Calculated properties

HfPtSi (Pnma, no. 62), (112)-oriented surface / r²SCAN / electron work function: 4.45 eV
T′-La2O4Pd, (103)-oriented surface / r²SCAN / electron work function: 4.73 eV
InTa3 (Pm-3n, no. 223), (210)-oriented surface / r²SCAN / electron work function: 4.26 eV
C15 HfNi2 (Fd-3m), (331) surface, no spin / r²SCAN / electron work function: 3.97 eV